Relaxed structures from a DFT study of these cases:
- interstitial Br in Al3Sc (Pm-3m); Br takes a site of Al and pushes that atom out
- a neutral Al vacancy in Al3Sc (Pm-3m)
- Br trapped at a vacancy of Al in Al3Sc (Pm-3m)
- a neutral Sc vacancy in Al3Sc (Pm-3m)
- Br trapped at a vacancy of Sc in Al3Sc (Pm-3m)
- Br migration by the interstitial mechanism in Al3Sc (Pm-3m); at rest Br takes a site of Al and pushes that atom out

They can include metastable forms, forms that only their symmetry keeps from distorting, and reference structures, such as a clean host or a free molecule. Many lattices were held, and may come from another functional. Learned potentials proposed many of the starting structures, and made any amorphous part.

A supercell (81 Al, 1 Br and 27 Sc atoms), relaxed in r2SCAN:
109
Lattice="12.2605 0 0 0 12.2605 0 0 0 12.2605" pbc="T T T"
Sc 8.174 4.103 0.01
Al 6.138 6.137 0
Al 10.211 6.137 0
Sc 4.103 8.174 0.01
Sc 12.246 8.174 0.01
Al 6.138 10.21 0
Al 10.21 10.21 0
Sc 8.174 12.245 0.01
Al 6.163 2.043 0.073
Al 10.184 2.043 0.074
Al 2.044 6.163 0.073
Al 2.044 10.184 0.073
Br 2.044 2.042 0.428
Al 6.148 4.116 2.044
Al 10.2 4.116 2.044
Al 4.117 6.148 2.044
Al 8.174 6.142 2.049
Al 12.232 6.148 2.044
Al 6.142 8.174 2.049
Al 10.206 8.173 2.049
Al 4.117 10.199 2.044
Al 8.174 10.206 2.049
Al 12.231 10.199 2.044
Al 6.148 12.231 2.044
Al 10.2 12.231 2.044
Al 8.174 2.043 2.064
Al 2.044 8.173 2.064
Al 4.243 2.043 2.161
Al 12.105 2.043 2.161
Al 2.044 4.242 2.161
Al 2.044 12.104 2.161
Al 2.044 2.043 4.069
Al 6.178 2.044 4.089
Al 10.171 2.043 4.089
Sc 4.114 4.114 4.059
Sc 8.174 4.103 4.099
Sc 12.235 4.114 4.059
Al 6.142 6.142 4.087
Al 10.206 6.142 4.087
Al 2.044 6.177 4.089
Sc 4.104 8.174 4.099
Sc 8.175 8.174 4.097
Sc 12.245 8.174 4.099
Al 2.044 10.17 4.089
Al 6.142 10.206 4.086
Al 10.206 10.206 4.087
Sc 4.114 12.234 4.059
Sc 8.174 12.245 4.099
Sc 12.235 12.234 4.059
Al 4.195 2.043 6.031
Al 12.153 2.043 6.031
Al 2.044 4.194 6.031
Al 2.044 12.153 6.031
Al 8.174 2.043 6.12
Al 6.122 4.096 6.136
Al 10.226 4.097 6.136
Al 4.097 6.122 6.136
Al 8.174 6.137 6.132
Al 12.251 6.121 6.136
Al 2.044 8.173 6.12
Al 6.138 8.174 6.132
Al 10.211 8.174 6.132
Al 4.097 10.226 6.136
Al 8.174 10.21 6.132
Al 12.251 10.226 6.136
Al 6.122 12.25 6.136
Al 10.226 12.251 6.136
Al 2.044 2.043 7.461
Al 6.176 2.043 8.118
Al 10.172 2.043 8.118
Al 2.044 6.176 8.118
Al 2.044 10.171 8.118
Sc 0.067 0.066 8.194
Sc 4.021 0.066 8.194
Sc 0.067 4.021 8.194
Sc 4.022 4.021 8.194
Sc 8.174 4.099 8.158
Al 6.117 6.116 8.167
Al 10.232 6.116 8.166
Sc 4.099 8.174 8.158
Sc 8.174 8.174 8.173
Sc 12.249 8.174 8.158
Al 6.117 10.231 8.166
Al 10.232 10.231 8.166
Sc 8.174 12.248 8.158
Al 2.042 2.042 9.897
Al 4.553 2.043 10.227
Al 8.174 2.043 10.218
Al 11.793 2.043 10.227
Al 6.169 4.152 10.215
Al 10.179 4.152 10.215
Al 2.044 4.552 10.227
Al 8.174 6.147 10.211
Al 4.152 6.169 10.215
Al 12.196 6.169 10.215
Al 2.044 8.173 10.218
Al 6.148 8.174 10.211
Al 10.201 8.173 10.211
Al 4.153 10.178 10.215
Al 8.174 10.2 10.211
Al 12.195 10.178 10.215
Al 2.044 11.792 10.227
Al 6.169 12.195 10.215
Al 10.178 12.195 10.215
Sc 8.174 8.174 12.249
Sc 0.004 0.004 12.251
Sc 4.082 0.004 12.251
Sc 0.004 4.081 12.252
Sc 4.082 4.082 12.252

A supercell (80 Al, 1 Br and 27 Sc atoms), relaxed in r2SCAN:
108
Lattice="12.2605 0 0 0 12.2605 0 0 0 12.2605" pbc="T T T"
Sc 4.08 0.005 0
Sc 8.174 0.004 0
Br 2.041 2.026 0.011
Al 6.113 2.043 0
Al 10.234 2.043 0
Sc 0.008 4.079 0
Sc 8.174 4.081 0
Al 2.044 6.112 0
Al 6.135 6.134 0
Al 10.214 6.134 0
Sc 0.005 8.174 0
Sc 4.082 8.174 0
Sc 8.174 8.174 0
Al 2.043 10.232 0
Al 6.134 10.213 0
Al 10.213 10.213 0
Al 6.139 4.101 2.048
Al 10.209 4.101 2.048
Al 4.101 6.138 2.048
Al 8.174 6.132 2.044
Al 12.247 6.138 2.047
Al 6.132 8.174 2.044
Al 10.216 8.173 2.044
Al 4.101 10.208 2.049
Al 8.173 10.216 2.044
Al 12.247 10.208 2.048
Al 6.138 12.247 2.048
Al 10.209 12.246 2.048
Al 4.194 2.045 2.128
Al 8.175 2.043 2.052
Al 12.152 2.043 2.128
Al 2.045 4.191 2.128
Al 2.044 8.173 2.051
Al 2.043 12.152 2.13
Al 2.044 2.045 4.048
Al 6.145 2.044 4.104
Al 10.204 2.043 4.104
Sc 4.091 4.09 4.097
Sc 8.175 4.093 4.094
Sc 12.258 4.09 4.097
Al 2.045 6.143 4.103
Al 6.133 6.132 4.083
Al 10.216 6.132 4.083
Sc 4.094 8.174 4.094
Sc 8.174 8.175 4.081
Sc 12.255 8.173 4.094
Al 2.044 10.202 4.104
Al 6.132 10.215 4.083
Al 10.216 10.215 4.083
Sc 4.09 12.258 4.097
Sc 8.174 12.254 4.094
Sc 12.258 12.258 4.097
Al 2.044 0.009 6.13
Al 0.009 2.044 6.13
Al 4.079 2.044 6.13
Al 8.174 2.044 6.13
Al 2.044 4.079 6.13
Al 6.13 4.089 6.13
Al 10.218 4.089 6.13
Al 4.089 6.13 6.13
Al 8.175 6.133 6.131
Al 12.259 6.13 6.13
Al 2.044 8.173 6.13
Al 6.133 8.175 6.13
Al 10.215 8.174 6.131
Al 4.089 10.218 6.13
Al 8.174 10.215 6.13
Al 12.259 10.218 6.13
Al 6.13 12.259 6.13
Al 10.218 12.259 6.13
Al 2.044 2.045 8.211
Al 6.144 2.044 8.157
Al 10.205 2.043 8.157
Sc 4.091 4.09 8.163
Sc 8.175 4.093 8.167
Sc 12.258 4.09 8.163
Al 2.044 6.143 8.159
Al 6.133 6.132 8.178
Al 10.216 6.132 8.178
Sc 4.093 8.173 8.167
Sc 8.174 8.175 8.18
Sc 12.255 8.173 8.167
Al 2.044 10.203 8.156
Al 6.132 10.215 8.178
Al 10.216 10.215 8.178
Sc 4.09 12.258 8.163
Sc 8.174 12.254 8.167
Sc 12.259 12.258 8.163
Al 4.192 2.044 10.133
Al 12.155 2.044 10.133
Al 2.044 4.189 10.134
Al 2.043 12.154 10.132
Al 8.174 2.043 10.209
Al 6.139 4.101 10.212
Al 10.209 4.101 10.213
Al 4.101 6.138 10.212
Al 8.174 6.132 10.216
Al 12.247 6.137 10.213
Al 2.044 8.173 10.21
Al 6.132 8.173 10.216
Al 10.216 8.173 10.216
Al 4.101 10.208 10.212
Al 8.173 10.216 10.216
Al 12.247 10.209 10.212
Al 6.138 12.247 10.212
Al 10.209 12.247 10.212
Sc 0.004 0.005 12.259
Sc 4.081 4.081 12.259

A supercell (81 Al, 1 Br and 26 Sc atoms), relaxed in r2SCAN:
108
Lattice="12.2605 0 0 0 12.2605 0 0 0 12.2605" pbc="T T T"
Sc 4.13 -0.001 0
Br 12.259 0.003 0.001
Al 2.037 2.036 -0.001
Al 10.223 2.031 0.002
Al 6.13 2.053 0
Sc 0 4.128 0
Sc 4.109 4.107 0
Sc 8.152 4.108 0
Al 2.054 6.129 -0.001
Al 6.131 6.13 -0.001
Al 10.207 6.129 -0.001
Sc 0 8.127 -0.001
Sc 4.109 8.152 -0.001
Sc 8.152 8.151 -0.001
Al 2.031 10.225 0
Al 6.13 10.206 0
Al 10.23 10.228 -0.001
Sc 8.129 12.259 0
Al 2.034 -0.001 2.033
Al 10.227 -0.001 2.031
Al 0.001 2.034 2.036
Al 4.083 2.035 2.036
Al 8.177 2.035 2.036
Al 2.037 4.082 2.036
Al 6.13 4.081 2.05
Al 10.224 4.081 2.035
Al 4.082 6.13 2.049
Al 8.179 6.13 2.05
Al 2.036 8.178 2.035
Al 6.13 8.178 2.049
Al 10.224 8.178 2.034
Al 4.081 10.223 2.035
Al 8.179 10.223 2.035
Al 12.259 10.225 2.031
Al -0.001 6.128 2.053
Al 6.13 12.259 2.053
Al 2.036 2.034 4.082
Al 6.13 2.049 4.082
Al 10.224 2.034 4.081
Sc 0 4.107 4.108
Sc 4.084 4.082 4.083
Sc 8.177 4.082 4.083
Al 2.05 6.13 4.082
Al 6.131 6.13 4.09
Al 10.21 6.129 4.081
Sc 0 8.151 4.108
Sc 4.083 8.176 4.083
Sc 8.178 8.177 4.082
Al 2.035 10.223 4.08
Al 6.13 10.209 4.081
Al 10.225 10.224 4.08
Sc 0 12.259 4.129
Sc 4.109 12.259 4.108
Sc 8.152 12.259 4.108
Al 4.082 2.049 6.13
Al 8.179 2.048 6.13
Al 0 2.053 6.13
Al 2.05 4.081 6.13
Al 6.13 4.09 6.13
Al 10.21 4.08 6.13
Al 0 6.129 6.13
Al 4.09 6.129 6.13
Al 8.17 6.13 6.13
Al 2.05 8.178 6.129
Al 6.131 8.169 6.13
Al 10.21 8.179 6.13
Al 0 10.206 6.13
Al 4.082 10.21 6.13
Al 8.18 10.209 6.13
Al 2.054 12.259 6.13
Al 6.13 12.259 6.13
Al 10.207 12.259 6.13
Sc 0 12.259 8.131
Al 2.037 2.035 8.177
Al 6.131 2.049 8.178
Al 10.224 2.034 8.179
Sc 0 4.107 8.152
Sc 4.084 4.082 8.177
Sc 8.177 4.082 8.177
Al 2.05 6.129 8.178
Al 6.131 6.13 8.17
Al 10.21 6.13 8.179
Sc 0 8.151 8.151
Sc 4.083 8.176 8.177
Sc 8.177 8.176 8.177
Al 2.036 10.223 8.178
Al 6.13 10.21 8.179
Al 10.225 10.224 8.18
Sc 4.108 12.259 8.152
Sc 8.152 12.259 8.152
Al 2.034 0.002 10.227
Al 10.226 0.001 10.229
Al 0.001 2.034 10.224
Al 4.085 2.035 10.224
Al 8.177 2.035 10.224
Al 2.037 4.082 10.224
Al 6.131 4.082 10.21
Al 10.224 4.081 10.225
Al 0 6.128 10.206
Al 4.082 6.13 10.21
Al 8.179 6.13 10.21
Al 2.036 8.177 10.224
Al 6.131 8.178 10.21
Al 10.224 8.179 10.225
Al 0.003 10.224 10.228
Al 4.081 10.223 10.225
Al 8.18 10.223 10.225
Al 6.13 12.259 10.206
